Calculated properties

Crystal	Case	Method	Remark	Energy relative to H on the surface [eV]
atomic hydrogen incorporated interstitially just below the (10-10)-oriented Ru surface	H adlayer at 10.1 at./nm² (7 at./cell), most weakly held atom buried at its energetically preferred site no more than 2.15 Å down, rest of the layer still on the surface	RPBE on rescaled rev-vdW-DF2 geometries	the same calculation in rev-vdW-DF2 missed its lab check on pure metals	0.82
atomic hydrogen incorporated interstitially just below the Al-terminated (100) facet of NiAl	H adlayer at 10.6 at./nm² (7 at./cell), most weakly held atom buried at its energetically preferred site no more than 2.15 Å down, rest of the layer still on the surface	rev-vdW-DF2	this method missed its lab check on pure metals	0.60